ωB97M-V//PBE0-D3(BJ) predicts that the gas-phase reaction SbH2I → SbH + HI (remark: not checked against measurements) has a ΔH(298 K) of reaction of 169.9 kJ mol⁻¹, a reaction free energy at 298 K and 1 bar of 134 kJ mol⁻¹, a reaction free energy at 500 K and 1 bar of 110 kJ mol⁻¹ and a reaction free energy at 700 K and 1 bar of 85 kJ mol⁻¹.
r2SCAN-D4//PBE0-D3(BJ) gives the gas-phase reaction ZnMe(NHEt) → ZnMe(NH2) + C2H4 (remark: not checked against measurements) a ΔH(298 K) of reaction of 66.3 kJ mol⁻¹.
r2SCAN-D4//PBE0-D3(BJ) gives the gas-phase reaction HfCl3(OEt) → HfHCl3 + MeCHO (remark: not checked against measurements) a ΔH(298 K) of reaction of 271.4 kJ mol⁻¹.
PBE0-D3(BJ)//ωB97X-D3(BJ) gives the gas-phase reaction HfCpCl3 + Si(NH2)(OSiH3)3 → Hf(NH2)Cl3 + Si(OSiH3)3(cyclo[CHCHCHCHCH]) (second reactant: a molecular model of an amino group on oxide; surface modeled: silicon oxynitride) (remark: not checked against measurements) a molar reaction enthalpy ΔrH at T = 298 K of 129.6 kJ mol⁻¹.
PBE0-D3(BJ) gives the gas-phase reaction SnH3(tBu) → SnH2 + isobutane (remark: not checked against measurements) a ΔH(298 K) of reaction of 53.1 kJ mol⁻¹ and a ΔS of reaction at T = 298 K and p = 1 bar of 155 J/(mol K).
r2SCAN+rVV10//PBE0-D3(BJ) predicts that the gas-phase reaction CH3CH2CH2N(CH3)CH3 → CH3N(CH2)CH3 + C2H5 (remark: not checked against measurements) has an enthalpy change for the reaction at 298 K of 297.6 kJ mol⁻¹.
RPBE//PBE0-D3(BJ) gives the gas-phase reaction N2H4 → NHNH + H2 (remark: not checked against measurements) an enthalpy change for the reaction at 298 K of 87.5 kJ mol⁻¹.
PW6B95-D3(BJ)//ωB97X-D3(BJ) gives the gas-phase reaction Hf(CH3O)(MeCp)2(CH3) + SiH3OH → Hf(OSiH3)(MeCp)2(CH3) + CH3OH (second reactant: a molecular model of a lone silanol, in its smallest model; surface modeled: silica) (remark: not checked against measurements) a molar reaction enthalpy ΔrH at T = 298 K of -24.8 kJ mol⁻¹.